Computed values

compound, symmetry, case, method, result, lab value
In6GaAs7, R3m, -, PET-MAD-S 1.6 (machine-learned potential), lowest optical phonon frequency at Γ (imaginary shown as negative) 24.36 1/cm, -
hexagonal TiO2, P6222, "(11-20) in-plane biaxial strain of -4.5%, no out-of-plane cell relaxation", DFT-PBEsol, lowest optical phonon frequency at Γ (imaginary shown as negative) -134.4 1/cm; direction-averaged optical dielectric constant 3.679; long-wavelength index of refraction (isotropic average) 1.918, "unstrained TiO2 (phase not stated): refractive index = 2.49 (at 760 nm); unstrained TiO2 (rutile, P42/mnm): electronic permittivity = 7.33 (low temperature)"